* orthorhombic W3Rh [No. 71]: PET-OMat-S (machine-learned potential) formation energy from the elements 0.14 eV per atom
* orthorhombic Hf3MoC4 [No. 47]: LAK N(E) within ~0.2 eV of E_F 0.340 states/eV per atom
* orthorhombic InAlBAs3 [No. 31], keeping the InAlBP3 lattice: r2SCAN computed E_g^dir 0.375 eV
* trigonal Ti2CN [No. 156]: rev-vdW-DF2 computed energy band gap 0.00 eV
* Na2LiGaI4 [I4/mmm]: r2SCAN (remark: without LO-TO splitting) highest phonon wavenumber at q = 0 (without LO–TO splitting) 189 cm⁻¹
* monoclinic Li2CaCd2Te4 [No. 12]: r2SCAN mean distance d_avg of the 10 nearest atoms from the Li site 3.673 Å
* tetragonal Rb2TeCl4I2 [No. 87], keeping the Cs2TeCl4I2 lattice: DD-r2SCANH computed E_g^dir 3.593 eV
* rhombohedral Ir2TiAl4 [No. 166], keeping the Ir2CuAl4 lattice: PET-OMAD-S (machine-learned potential) (remark: without LO-TO splitting) highest phonon wavenumber at q = 0 (without LO–TO splitting) 416 cm⁻¹
* rhombohedral Cs2RbWO3F3 [No. 146]: PBEsol (remark: doubtful: the cells may differ in a second way, such as a distortion that only some of them made, so their differences needn't come from the stated change) calculated density 5.367 g cm⁻³, length of lattice vector a 6.499 Å, c-axis lattice parameter 16.24 Å
* rhombohedral SiGe8C [No. 160]: PBEsol minimum optical phonon frequency ω_min at the Γ point (imaginary modes negative) 48.29 cm⁻¹
* CuTe [R3m]: optB88-vdW N(E) within ~0.2 eV of E_F 0.669 states/eV per atom
* rhombohedral LiAgPb2Cl6 [No. 146]: SCAN (remark: doubtful) direction-averaged hole mass m_h (harmonic mean) 6.032 m₀